Simulation summary

With transition-state theory on HSE06-D3(BJ)//r²SCAN+rVV10, we obtain for the reaction O-H* + RuCpEt(CO)2 → O-RuEt(CO)2* + CpH (RuCpEt(CO)2 = dicarbonyl(cyclopentadienyl)(ethyl)ruthenium) at a full inhibitor layer of bis(dimethylamino)dimethylsilane (bound by SiMe2(NMe2)2 + H* → SiC4H12N* + C2H7N; 0.7 per nm²) on methylated amorphous SiO2 (a model of SiOCH), with 2.8 Si-CH3 and 1.4 OH per nm² (1.45 nm² cell, gas at 10 Pa) (remark: not checked against measurements; one patch of a glass that a learned potential made; the slab may have a lower form; with estimated vibrations) a log10 of the net rate per site in s⁻¹ at 150 °C, ignoring competing reactions of -16.6, a log10 of the net rate per site in s⁻¹ at 250 °C, ignoring competing reactions of -12.9 and a log10 of the net rate per site in s⁻¹ at 350 °C, ignoring competing reactions of -10.8.